Calculated properties

HSE06 on r2SCAN geometries run on reduced-density amorphous InGaZnO4 (ρ = 5.53 g cm⁻³), O atom (bonded to 1 In, 1 Ga and 2 Zn; 3.00 Å from the defect) at interstitial H (charge -1; as H on metal; nearest metals Ga at 1.5 Å, Ga at 2.5 Å, Ga at 2.6 Å, Zn at 3.2 Å and Ga at 3.4 Å) (remark: such values missed their lab check; a learned potential made the glass; usually not the lowest form at this charge; includes a lasting rearrangement of the glass) finished: quadrupole coupling C_Q of ¹⁷O = -2.84 MHz
rev-vdW-DF2 run on Si(100)-(2×1):H with one H bonded to each Si of every dimer, band of the rock of CH3 bonded to N (the 2nd highest in wavenumber of 3 such; 2 modes per cell) at the reacting site after the step Si-H* + HfCp(NMe2)3 → Si-Hf(C5H5)(NMe2)2* + HNMe2, simulation cell of 1.2 nm² (remark: the product may have lower forms) finished: harmonic wavenumber (intensity-weighted mean) = 1110 cm-1
harmonic transition-state theory on rev-vdW-DF2 run on reaction Mo((CH3)3CN)* + O* → Mo(CH3C(CH2)(CH3)N)* + OH* on Mo(111) (remark: this method missed its lab check on barriers) finished: log10 of the forward rate constant in s⁻¹ (200 °C, per site at unit coverages) = 2.3, log10 of the forward rate constant in s⁻¹ (300 °C, per site at unit coverages) = 4.1, log10 of the forward rate constant in s⁻¹ (400 °C, per site at unit coverages) = 5.4, log10 of the backward rate constant in s⁻¹ (300 °C, per site at unit coverages) = 8.5
HSE06 ΔSCF on r2SCAN geometries run on amorphous 4:2:3 indium-gallium-zinc oxide, O atom (neighbours Ga at 1.80 Å (which has 4 O), Zn at 2.08 Å (4 O), In at 2.12 Å (5 O)), quenched sample no. 6, free of defects (remark: not checked against measurements; a learned potential made the glass) finished: core-level O 1s binding-energy shift (relative to its element's mean in the defect-free film) = 0.24 eV
r2SCAN+rVV10 run on SiO2 (amorphous), reaction Si-O + H2S → Si-SH + H-O of one molecule with one Si-O bond, one typical bond, r = 1.61 Å, θ(Si–O–Si) = 158°, nearest neighbors of attacked Si: 4 O, of leaving O: 2 Si (remark: not checked against measurements; a learned potential made the glass) finished: energy of the molecule beside the bond before it reacts (relative to the free gas and the empty glass) = -0.40 eV
r²SCAN run on polar orthorhombic (Pca21) HfO2 with Al on 6.25% of the cation sites and compensating vacancies on 1.56% of the O sites, with the dopants filling adjacent cation planes in turn, normal to the polar phase's b axis, zero stress, Hf30Al2O63 supercell, homogeneous switching via Pbcm with O atoms crossing the cation planes (remark: not checked against measurements) finished: switching barrier = 187.4 meV per formula unit, energy of the reversed state relative to the start, with the dopants left in place = 0.0 meV per formula unit, spontaneous polarization (half the charge switched along c) = 76.1 μC/cm²
r2SCAN+rVV10 run on cation–anion co-doped tetragonal HfO2 (P42/nmc) with Gd on 3.12% of cation sites and F on 1.56% of anion sites, fully relaxed Hf31GdO63F supercell, one special quasi-random structure finished: mean Bader charge of Gd = 2.23 e, mean Bader charge of Hf = 2.74 e, mean Bader charge of O = -1.37 e, mean Bader charge of F = -0.82 e
HSE run on Ti-for-Pt substitution in a freestanding 1T-phase PtSe2 monolayer (remark: a hybrid suits the metal reservoir poorly; not checked against measurements) finished: formation energy when neutral (from hcp Ti and fcc Pt) = -1.84 eV
GGA-PBEsol run on Ti substituting for Si at the coincidence interface of C54 TiSi2(001) with bcc Ta(110), one antisite atom per 1.18 nm², matched at 6:15 surface cells, rotated by 10.7°, Ta strained by 1.6% and 0.2%, with a the shortest axis and c the longest (remark: not checked against measurements; an idealized interface, with no sites tried inside the Ta) finished: segregation energy from a substitutional site in bulk TiSi2 (negative if bound) (most stable site) = -1.85 eV
PBEsol + Boltzmann transport run on RuSb (ruthenium antimonide) in Pnma (remark: the same calculation in r2SCAN missed its lab check; the mean free path is too short for Boltzmann transport to be reliable) finished: phonon-limited resistivity at 373 K (along a) = 136 μΩ cm, phonon-limited resistivity at 373 K (along b) = 42.7 μΩ cm, phonon-limited resistivity at 373 K (along c) = 94.5 μΩ cm, phonon-limited resistivity at 373 K (averaged over directions) = 72.6 μΩ cm
r2SCAN+SOC + Boltzmann transport with a constant relaxation time run on Re3P4 (rhenium phosphide) in C2/m, r2SCAN-relaxed structure, b < c < a (remark: the same calculation in r2SCAN missed its lab check on Hall coefficients for a constant mean free path; the mean Hall coefficient's sign depends on the scattering that is assumed; so anisotropic that a polycrystal's value can lie far from the mean) finished: ordinary weak-field Hall coefficient at 295 K (negative if electron-like) (averaged over directions) = 1.11 ×10⁻¹⁰ m³/C
PBEsol ΔSCF on r2SCAN+rVV10 geometries run on bare Co(0001) surface, C atom (bonded to N and 2 C) of intact adsorbed aniline, coverage 1.19 × 10¹⁴ cm⁻² (remark: not checked against measurements) finished: core-level C 1s binding-energy shift (relative to C bonded to N and 2 C in gaseous aniline, after adding the adsorbate-free surface's work function) = -0.39 eV
binary-encounter-Bethe (BEB) theory on Hartree-Fock orbitals with an ωB97M-V threshold run on gaseous InH(OiPr), name: hydrido(isopropoxo)indium (remark: not checked against measurements) finished: peak total electron-impact ionization cross section = 13.9 Å², electron energy at the peak of the ionization cross section = 78 eV
RPBE//rev-vdW-DF2 run on the reaction cyclo[CH(SiH)CHCHCHCH]* → (Cp)* + SiH* on Si-terminated ZrSi2(021) (axes c < a < b) (remark: not checked against measurements) finished: reaction energy (each species adsorbed separately) = -0.46 eV
rev-vdW-DF2 run on reaction Ta(HN(CH3)2)(N(CH3)2)3(NH)* → Ta(N(CH3)2)3(NH)* + HN(CH3)2* on N-terminated ε-TaN(10-11) (remark: this method missed its lab check) finished: activation barrier from the adsorbed reactant = 0.35 eV
CCSD(T)//PBE0-D3(BJ) run on gas-phase reaction SbH2(OMe) → SbH3 + HCHO (remark: not checked against measurements) finished: activation enthalpy at 298 K (one step) = 243.3 kJ/mol
r2SCAN with HSE06 band edges run on cubic scandia in Ia-3, substitutional Y impurity at the Sc site, 24d site, coordinated by 6 O at 2.12 Å on average, elemental reservoirs (remark: not checked against measurements) finished: formation energy with Fermi level in mid gap = 0.33 eV, most stable charge with Fermi level in mid gap = 0.00 e
rev-vdW-DF2 run on reaction 3 IrCp(CO)2(g) + 5 SiH3CH3(g) → Ir3Si5(s) + 3 CpH(g) + 5/2 C2H4(g) + 6 CO(g) + 17/2 H2(g) (remark: this method missed its lab check, putting depositions too far uphill) finished: electronic reaction energy = 2.37 eV, reaction free energy with each gas at 1 bar (200 °C) = -5.38 eV, reaction free energy with each gas at 1 bar (300 °C) = -6.81 eV, reaction free energy with each gas at 1 bar (400 °C) = -8.23 eV
PBEsol at r2SCAN's lattice run on C in Fd-3m, interstitial H, charge +1, C1 but nearly C2 symmetry, local vibrational mode: the highest of 2, an asymmetric C-H-C stretch (remark: rough, as the stretch pulls hard on its neighbours) finished: harmonic wavenumber (96-site cell, one k-point) = 2652 cm-1
LAK on r2SCAN geometries run on amorphous 1:4:1 indium-gallium-zinc oxide, H atom (neighbours Ga at 1.55 Å (which has 3 O); nearest O at 2.64 and 2.72 Å) at interstitial H (charge -1; as H on metal; nearest metals Ga at 1.6 Å, Ga at 2.9 Å, Ga at 3.1 Å, In at 3.2 Å and In at 3.2 Å) (remark: such values missed their lab check, which had only other elements; a learned potential made the glass; usually not the lowest form at this charge; includes a lasting rearrangement of the glass) finished: quadrupole coupling C_Q of ²H = 0.080 MHz, field-gradient asymmetry η = 0.02
RPBE + transition-state theory with r2SCAN vibrations run on CuAl in C2/m, 0.2 at.% excess Al, cell with β = 125° (remark: the same calculation in r2SCAN missed its lab check on diffusion in compounds; leaves out a mechanism that could be faster; a lower path may exist) finished: Arrhenius activation energy at 300 °C of the net-transport (not tracer) diffusivity of whole formula units (along b) = 1.27 eV, log10 of the net-transport (not tracer) diffusivity of whole formula units in cm²/s at 100 °C (along b) = -19.9, log10 of the net-transport (not tracer) diffusivity of whole formula units in cm²/s at 300 °C (along b) = -13.9, log10 of the net-transport (not tracer) diffusivity of whole formula units in cm²/s at 400 °C (along b) = -12.2
PBEsol on HSE06 geometries run on gallium nitride (GaN), Al–N defect pair (Al_Ga–N_i), charge +2, spin 1/2, about C1 symmetry, nucleus: Al with 4 N at 1.84 to 1.91 Å, part of the defect, 1.91 Å from the atom with the most spin (remark: the isotropic part lacks core polarization) finished: isotropic ²⁷Al hyperfine coupling a = 10.5 MHz, axial ²⁷Al hyperfine coupling b (A∥ = a + 2b) = 3.16 MHz
B3LYP-D4/C-PCM with 12 explicit outer waters run on uncharged aqueous species [Zn(HCO3)(OH)(H2O)4], octahedral, singlet, ligand bound by 1 O, protonated at O; ligand, in any protonation state: carbonate finished: mean bond length from Zn to the ligand's O = 2.074 Å, mean bond length from Zn to hydroxide = 2.001 Å, mean bond length from Zn to water = 2.205 Å, number of hydrogen bonds donated to the outer waters = 8, number of hydrogen bonds accepted from the outer waters = 5
rev-vdW-DF2 run on atomic Co adsorbed on Al/Co-terminated CoAl(110) (remark: the program warned about an electronic state) finished: net Bader charge on the adsorbate = -0.37 e, work function change on adsorption (one adsorbate per 0.91 nm²) = -0.39 eV, highest harmonic wavenumber of the adsorbate = 228 cm-1